First-principles data

rhombohedral Dy₂Fe₁₄Al₃ (#160), double counting: fixed, bands: r2scan, kelvin: 600
functional: r²SCAN+DMFT at 600 K with a fixed double counting
relative resistivity variation (assumed scattering rate 1/τ → 0.1/τ): 1 %
paramagnetic DMFT electronic thermal conductivity at 600 K: 10.0 W/m-K

D03 Fe₃Si
functional: r²SCAN+DMFT at 600 K with a fixed double counting
relative resistivity variation (assumed scattering rate 1/τ → 0.1/τ): 5 %
paramagnetic PF (DMFT, 600 K): 1.6 μW/(cm K²)
electronic thermal conductivity at 600 K from DMFT: 8.5 W/m-K

cubic Mn₃SnC (#221), j: 0.3, double counting: fixed, bands: r2scan, kelvin: 600
functional: r²SCAN+DMFT at 600 K with J = 0.3 eV and a fixed double counting
relative resistivity variation (assumed scattering rate 1/τ → 0.1/τ): 46 %

tetragonal MnFe₃Al₄ (#123)
functional: r²SCAN+DMFT at 600 K with a fixed double counting
relative resistivity variation (assumed scattering rate 1/τ → 0.1/τ): 15 %
paramagnetic PF (DMFT, 600 K): 0.1 μW/(cm K²)
paramagnetic DMFT electronic thermal conductivity at 600 K: 13.7 W/m-K

Ho2MgFe3 (R-3m)
functional: r²SCAN+DMFT at 600 K with a fixed double counting
relative resistivity variation (assumed scattering rate 1/τ → 0.1/τ): 21 %
paramagnetic DMFT electronic thermal conductivity at 600 K: 13.5 W/m-K

tetragonal ScMn₄Al₈ (#139)
functional: r²SCAN+DMFT at 600 K with a fixed double counting
relative resistivity variation (assumed scattering rate 1/τ → 0.1/τ): 53 %

Mn4C (Pm-3m)
functional: r²SCAN+DMFT at 600 K with a fixed double counting
relative resistivity variation (assumed scattering rate 1/τ → 0.1/τ): 1 %
paramagnetic PF (DMFT, 600 K): 0.0 μW/(cm K²)
paramagnetic DMFT electronic thermal conductivity at 600 K: 7.1 W/m-K

CrTi4N5 (I4/m), double counting: fixed, bands: r2scan, kelvin: 600
functional: r²SCAN+DMFT at 600 K with a fixed double counting
relative resistivity variation (assumed scattering rate 1/τ → 0.1/τ): 49 %

hexagonal Nb₂MnFe₃ (#194), u: 6.0, j: 1.15, double counting: fixed, bands: r2scan, kelvin: 600
functional: r²SCAN+DMFT at 600 K with U = 6 eV, J = 1.15 eV and a fixed double counting
relative resistivity variation (assumed scattering rate 1/τ → 0.1/τ): 5 %
paramagnetic PF (DMFT, 600 K): 0.6 μW/(cm K²)
paramagnetic DMFT electronic thermal conductivity at 600 K: 13.5 W/m-K

orthorhombic Mn₁₃Fe₃ (#38)
functional: r²SCAN+DMFT at 600 K with a fixed double counting
relative resistivity variation (assumed scattering rate 1/τ → 0.1/τ): 4 %
paramagnetic PF (DMFT, 600 K): 0.1 μW/(cm K²)
paramagnetic DMFT electronic thermal conductivity at 600 K: 13.3 W/m-K

tetragonal Mn₅Ga₂Si (#139)
functional: r²SCAN+DMFT at 600 K with a fixed double counting
relative resistivity variation (assumed scattering rate 1/τ → 0.1/τ): 3 %
paramagnetic PF (DMFT, 600 K): 0.0 μW/(cm K²)
paramagnetic DMFT electronic thermal conductivity at 600 K: 9.2 W/m-K

trigonal Fe₅Ge (#164)
functional: r²SCAN+DMFT at 600 K with a fixed double counting
relative resistivity variation (assumed scattering rate 1/τ → 0.1/τ): 6 %
paramagnetic PF (DMFT, 600 K): 0.0 μW/(cm K²)
paramagnetic DMFT electronic thermal conductivity at 600 K: 10.8 W/m-K